We ran r2SCAN ΔSCF on r2SCAN+rVV10 geometries on a surface Hf atom (bonded to 6 O, and to O of the adsorbate; 1.6 Å below the adsorbate-free surface's top heavy atom) beside the adsorbed product of the step O-SiMe2(NMe2)* + H2O → O-SiMe2(OH)* + HNMe2 (earlier: SiMe2(NMe2)2 binds at O-H and loses NMe2 as HNMe2) on hydroxyl-covered monoclinic HfO2(-111) with OH densities of 2.3 nm⁻² (terminal) and 2.3 nm⁻² (bridging) (surface coverage 0.76 nm⁻²) (remark: its lab check passed, but had no case like this; the product may have lower forms; less sure for a transition metal in a compound) and found that its Hf 4f7/2 relative binding energy (substrate line set to zero) is 0.25 eV, its initial-state term of ΔEB(Hf 4f7/2) relative to the substrate line is 0.11 eV and its final-state contribution to the Hf 4f7/2 core-level shift relative to the substrate peak is 0.14 eV.